Calculated properties

[r²SCAN, harmonic] Zr2ZnN [Cmcm]: r2SCAN wavenumber of the lowest Γ-point optical phonon (negative when imaginary) = 107 cm-1, r2SCAN wavenumber of the highest optical mode at Γ excluding the non-analytical term = 537 cm-1, r2SCAN frequency of the softest cell-doubling mode (imaginary shown as negative) = 31 cm-1, largest imaginary phonon frequency (r2SCAN, given as negative, 0 if none) = 0 cm-1, highest phonon frequency calculated with r2SCAN = 581 cm-1, mean vibrational frequency from the r²SCAN functional = 246 cm-1
[r²SCAN] Sc3SnN2 [P63/mmc], (10-12) surface: vacuum work function = 3.17 eV
[r²SCAN, against HSE06's band edges] B-type dysprosium sesquioxide, Ni_{i} (remark: 4f levels left out): donor transition level below the conduction band minimum = 1.25 eV, depth of the defect's deepest level from the nearer band edge = 2.35 eV
[r²SCAN] LuPd3 [Pm-3m]: bulk modulus = 149 GPa
[rev-vdW-DF2] BiSb2Te3 [P-3m1]: ΔH_f = -0.14 eV atom⁻¹
[RPBE] Ce4Rh12Si [Im-3m], (111) facet: RPBE adsorption energy of H = -0.70 eV, CO adsorption energy (RPBE) = -2.283 eV, ΔE_H* − ΔE_CO* from RPBE = 1.58 eV
[r²SCAN] Zr2Cu2In [P42/mnm]: elongation of the Wulff shape = 1, flatness of the Wulff construction = 1.005, Wulff area fraction of the main facet family = 34 %, average surface energy γ_avg of the Wulff particle = 1.80 J m⁻², formation energy of a 5-nanometer particle = -0.097 eV atom⁻¹, ECS sphericity = 0.97
[r²SCAN] AgCu2TaSe4 [P-42m], (001) facet (remark: may be polar): surface energy σ = 0.55 J m⁻²
[r²SCAN+rVV10] BeGeAsP [Cc], (10-1) facet (remark: may be polar): surface energy σ = 1.30 J m⁻²
[B3LYP] La7Ag8InO16 [R-3m]: ρ_calc = 5.87 g/cm^3, E_compound − E_competing phases = 30 meV per atom
[r²SCAN] Ti5C3Se2 [R-3m]: G = 134 GPa, Young's modulus = 325 GPa
[r²SCAN] Al2SiTe [P-3m1]: volume = 26.7 Å³/atom
[RPBE] SmNi2Sn2 [P4/nmm] (remark: −0.64 eV and −0.40 eV on other faces): RPBE adsorption energy of H = -0.73 eV
[HSE] In2AlAs3 [I-4m2]: computed smallest direct gap = 1.05 eV, computed band gap including spin-orbit coupling = 0.94 eV
[r²SCAN] Ti4V7WO28 [R3]: volume = 15.9 Å³/atom
[r²SCAN+rVV10] orthorhombic Cu2GeSe3 [Imm2]: ΔH_f = -0.28 eV atom⁻¹ [experiment: formation enthalpy = -174.5 kJ/mol, or -0.3014 eV/atom (298 K, EMF)]
[r²SCAN+rVV10] BiZrO4 [P-1]: volume = 13.0 Å³/atom
[r²SCAN+rVV10] Ag8In7IrTe8Se8 [C2]: volume = 29.3 Å³/atom
[r²SCAN] Hg1212 (Ba2CaCu2HgO6) [P4/mmm]: bulk modulus = 88 GPa [experiment: Ba2CaCu2HgO6 (Hg-1212, P4/mmm): bulk modulus = 84 GPa (optimally doped)]
[r²SCAN] Hf2Co3Ni4 [C2/m], (001) facet: surface energy σ = 2.29 J m⁻²
[r²SCAN] CuHg2InS4 [I-4]: ρ_calc = 6.27 g/cm^3, E_compound − E_competing phases = 10 meV per atom, cohesive energy of the solid = 2.80 eV atom⁻¹
[r²SCAN] Zr5Ge4 [P41212], (201) facet: surface energy σ = 1.81 J m⁻²
[r²SCAN] Cs3IO5 [P4/nmm]: G = 10 GPa, Young's modulus = 27 GPa
[r²SCAN] LaNiZn [Pnma]: G = 18 GPa, Young's modulus = 49 GPa